hybrid DFT (HSE06) predicts that delafossite CuAlO2 (space group R-3m) (+0.5% biaxial strain in the (10-10) plane) has a calculated bandgap of 3.43 eV. DFT (PBEsol) gives MgBe2SeS2 (space group Cc, No. 9) a volume per atom of 17.6 Å³/atom. DFT (PBEsol) predicts that NbFeP (space group F-43m, No. 216) has an E_form of -0.80 eV/atom. r2SCAN+D4 gives ordered Mg0.8Zn0.2Se (space group R3m, No. 160) an effective mass of electrons of 0.20 m_0.